{"compound": "rhombohedral KAg2LaCl6", "space_group": "R3, rhombohedral", "method": "r2SCAN+rVV10", "average Bader charge of K [e]": 0.87, "average Bader charge of Ag [e]": 0.62, "average Bader charge of La [e]": 2.13, "average Bader charge of Cl [e]": -0.70}
{"compound": "EuAgIn", "space_group": "Imm2", "method": "r2SCAN", "average Bader charge of Eu [e]": 1.28, "average Bader charge of Ag [e]": -0.76, "average Bader charge of In [e]": -0.52}
{"compound": "B2 TbMg", "method": "r2SCAN", "average Bader charge of Tb [e]": 0.67, "average Bader charge of Mg [e]": -0.67}
{"compound": "orthorhombic CsMoF6", "space_group": "Immm, orthorhombic", "method": "r2SCAN+U", "average Bader charge of Cs [e]": 0.97, "average Bader charge of Mo [e]": 3.01, "average Bader charge of F [e]": -0.66}
{"compound": "orthorhombic K3PtO2", "space_group": "Pnnm, orthorhombic", "method": "r2SCAN", "average Bader charge of K [e]": 0.80, "average Bader charge of Pt [e]": -0.04, "average Bader charge of O [e]": -1.18}
{"compound": "Ni2Pd4Cu3", "space_group": "C2/m", "method": "r2SCAN", "average Bader charge of Ni [e]": 0.18, "average Bader charge of Pd [e]": -0.25, "average Bader charge of Cu [e]": 0.21}
{"compound": "triclinic C8H16Cl2N2OPtS", "space_group": "P-1, triclinic", "method": "r2SCAN+rVV10", "average Bader charge of Cl [e]": -0.53}
{"compound": "monoclinic Na3YU2Se6", "space_group": "C2/m, monoclinic", "method": "r2SCAN+rVV10", "average Bader charge of Na [e]": 0.86, "average Bader charge of Y [e]": 1.94, "average Bader charge of U [e]": 1.83, "average Bader charge of Se [e]": -1.36}
{"compound": "CaAg3Zn", "space_group": "I4mm", "method": "r2SCAN", "average Bader charge of Ca [e]": 1.44, "average Bader charge of Ag [e]": -0.43, "average Bader charge of Zn [e]": -0.14}
{"compound": "rhombohedral Zn2GaCr3Te8", "space_group": "R-3m, rhombohedral", "method": "r2SCAN+rVV10", "average Bader charge of Zn [e]": 0.58, "average Bader charge of Ga [e]": 0.78, "average Bader charge of Cr [e]": 1.04, "average Bader charge of Te [e]": -0.63}
{"compound": "tetragonal SrCr2As2", "space_group": "I4/mmm, tetragonal", "method": "r2SCAN", "average Bader charge of Sr [e]": 1.45, "average Bader charge of Cr [e]": 0.71, "average Bader charge of As [e]": -1.44}
{"compound": "monoclinic Y2AuGa2", "space_group": "C2/m, monoclinic", "method": "r2SCAN", "average Bader charge of Y [e]": 1.66, "average Bader charge of Au [e]": -1.60, "average Bader charge of Ga [e]": -0.87}